{"compound": "Ag2In2S3Te", "space_group": "C2, monoclinic", "method": "DFT-PBEsol", "bulk modulus [GPa]": 56}
{"compound": "BaAg2SiSe2Te2", "space_group": "C2, monoclinic", "method": "SevenNet-l3i5 (machine-learned potential)", "bulk modulus [GPa]": 27}
{"compound": "Tl3AsSeS2", "space_group": "Cm, monoclinic", "method": "DFT-PBEsol", "bulk modulus [GPa]": 25}
{"compound": "BaAlGa3O7", "space_group": "P63", "method": "DFT-PBEsol", "bulk modulus [GPa]": 146}
{"compound": "ScZr2P", "space_group": "Cmcm, orthorhombic", "method": "DFT-PBEsol", "bulk modulus [GPa]": 108}
{"compound": "Sr2LaF8", "space_group": "Immm, orthorhombic", "method": "DFT-PBEsol", "bulk modulus [GPa]": 70}
{"compound": "Sr7Ca3", "space_group": "C2/m, monoclinic", "method": "DFT-HSE06", "bulk modulus [GPa]": 13}
{"compound": "Y3Sc2InN6", "space_group": "Pmm2, orthorhombic", "method": "SevenNet-l3i5 (machine-learned potential)", "bulk modulus [GPa]": 166}
{"compound": "Ag3Al4", "space_group": "R-3m, rhombohedral", "method": "EAM (force field)", "remark": "doubtful: it relaxed to a cell whose proportions differ from the given one's by over 8%", "bulk modulus [GPa]": 98}
{"compound": "K2Cd2STe2", "space_group": "C2/m, monoclinic", "method": "DFT-PBEsol", "bulk modulus [GPa]": 19}
{"compound": "SnZnS2", "space_group": "P63mc", "method": "vdW-DF-cx", "bulk modulus [GPa]": 51}
{"compound": "Sr3Ir2Ga4", "space_group": "C2/m, monoclinic", "method": "DFT-PBEsol", "bulk modulus [GPa]": 53}